DFT results

MnNiAlSi (space group F-43m) was studied in DFT-PBE, where its formation energy equals -0.39 eV per atom.

Cerium at the aluminum position (Ce(Al)) (site 2 of 3) in alumina (space group R3̄) (on 1 of 16 sublattice sites) was studied in mBJ, where its net spin moment of the cell equals 1 μB and its largest spin moment on one atom equals 0.858 μB.